{"compound": "cubic Fe1 Ga1 Mn1 Mo1", "space_group": "F-43m, #216", "method": "hybrid DFT (HSE06)", "density of states within about 0.4 eV of the Fermi level [states/eV per atom]": 0.135}